Task: estimate the transition-state theory on optB88-vdW//r²SCAN+rVV10 result for the reaction O-H* + AlHMe2 → O-AlHMe* + CH4 (AlHMe2 = hydridodimethylaluminium) at a full inhibitor layer of (dimethylamino)trimethylsilane (bound by SiMe3(NMe2) + H* → SiC3H9* + C2H7N; 2.8 per nm²), less one molecule per cell, on a-SiO2 with a surface OH coverage of 4.1 per nm² (1.45 nm² supercell, gas pressure 10 Pa) (remark: not checked against measurements; one patch of a glass that a learned potential made; the slab has a lower form; with estimated vibrations).
Answer: Ea(from adsorbed state, 250 °C) in the Arrhenius rate law 0.67 eV, log10 of the rate constant from the adsorbed state in s⁻¹ at 250 °C 6.8, log10 of the reverse rate constant in s⁻¹ at 250 °C -11.3, Arrhenius activation energy for product desorption into the gas phase at 250 °C 0.17 eV, log10 of the rate coefficient for desorption of the gaseous product in s⁻¹ at 250 °C 11.3 and log10 of the reactive sticking coefficient at 250 °C -2.9

Task: estimate the transition-state theory on optB88-vdW//r²SCAN+rVV10 result for the reaction Ru(tmm)(CO)3 → Ru(tmm)(CO)2* + CO* (Ru(tmm)(CO)3 = tricarbonyl(trimethylenemethane)ruthenium) at a full inhibitor layer of imidazole (bound by imidazole → C3H3N2* + ½ H2; 4.4 per nm²), less one molecule per cell, on clean Ru(0001) (1.57 nm² supercell, gas pressure 10 Pa) (remark: not checked against measurements; from a constrained structure, not a true saddle; the inhibitors move aside, over an unknown barrier; the top may be a constrained point on the way into the layer; with estimated vibrations).
Answer: log10 of the rate constant from the adsorbed state in s⁻¹ at 250 °C 3.9

Task: estimate the transition-state theory on rev-vdW-DF2//r²SCAN+rVV10 result for bis(ethylcyclopentadienyl)ruthenium adsorbed on a full inhibitor layer of imidazole (bound by imidazole → C3H3N2* + ½ H2; 6.1 per nm²) on bare Cu(111) (1.48 nm² cell) (remark: not checked against measurements; with estimated vibrations).
Answer: log10 of the rate coefficient for molecular desorption in s⁻¹ at 150 °C 12.5

Task: estimate the transition-state theory on r²SCAN+rVV10 result for H2 adsorbed on amorphous Ta2O5 (4.7 OH per nm²) that has undergone O-H* + MoOCl4 → O-MoOCl3* + HCl (1.27 nm² supercell, gas pressure 10 Pa) (remark: not checked against measurements; one patch of a glass that a learned potential made; the precursor's own reaction is doubtful; the slab has a lower form).
Answer: log10 of the equilibrium fractional coverage by the intact molecule at 250 °C, ignoring reactions -7.8

Task: estimate the transition-state theory on rev-vdW-DF2//r²SCAN+rVV10 result for the reaction Mo(CO)6 → Mo(CO)6* (between the inhibitors) at a full inhibitor layer of trimethylamine (bound by NMe3 → C3H8N* + ½ H2; 3.3 per nm²) on clean Mo(110) (1.54 nm² supercell, gas pressure 10 Pa) (remark: not checked against measurements; from a constrained structure, not a true saddle; the top may be a constrained point on the way into the layer; the top may be too high; with estimated vibrations).
Answer: log10(r_net / s⁻¹) per site at 150 °C, competing reactions neglected -1.6, log10(r_net / s⁻¹) per site at 250 °C, competing reactions neglected -1.9 and log10(r_net / s⁻¹) per site at 350 °C, competing reactions neglected -2.1

Task: estimate the transition-state theory on r²SCAN+rVV10 result for the reaction O-H* + HfCl4 → O-HfCl3* + HCl at a full inhibitor layer of benzotriazole (bound by benzotriazole + OH* → C6H4N3* + H2O; 4.2 per nm²), less one molecule per cell, on a-HfO2 with a surface OH coverage of 6.7 per nm² (1.19 nm² supercell, gas pressure 10 Pa) (remark: not checked against measurements; an unconfirmed saddle; one patch of a glass that a learned potential made; with estimated vibrations).
Answer: log10(r_net / s⁻¹) per site at 150 °C, competing reactions neglected -0.8, log10(r_net / s⁻¹) per site at 250 °C, competing reactions neglected -1.0 and log10(r_net / s⁻¹) per site at 350 °C, competing reactions neglected -1.1

Task: estimate the r²SCAN+rVV10 result for the reaction Ru(PhEt)* + H2 → RuH(PhEt)* + H* (with that H on an atom that held the fragment) on amorphous WO3 with 4.1 OH per nm² (a model of tungsten's native oxide), carrying the product of Ru(PhEt)(Et-chd) → Ru(PhEt)* + Et-chd (1.46 nm² of surface per supercell) (remark: not checked against measurements; a lower path may exist; one patch of a glass that a learned potential made; the precursor's own reaction is doubtful).
Answer: transition-state energy relative to the adsorbed state 0.56 eV and transition-state energy relative to the separated reactants 0.46 eV

Q: What does transition-state theory on rev-vdW-DF2//r²SCAN+rVV10 give for tricarbonyl(trimethylenemethane)ruthenium adsorbed on a full inhibitor layer of butylphosphonic acid (bound by BuPO3H2 + OH* → PC4H10O3* + H2O; 3.8 per nm²), less one molecule per cell, on disordered RuO2/Ru(0001) with 3.8 OH nm⁻², a stand-in for ruthenium's native oxide (1.57 nm² of surface per supercell) (remark: not checked against measurements; its electronic state is in doubt; one patch of a glass that a learned potential made; the reference layer relaxed to a lower form; with estimated vibrations)?
A: The log10 of the rate coefficient for molecular desorption in s⁻¹ at 150 °C is 12.8.